Simulation summary

r2SCAN+rVV10 predicts that NaTlAc2Te4 in P2/m has a rms displacement along one axis at 0 K (Na) of 0.089 Å, a rms displacement along one axis at 0 K (Tl) of 0.044 Å, a rms displacement along one axis at 0 K (Ac) of 0.036 Å and a rms displacement along one axis at 0 K (Te) of 0.042 Å.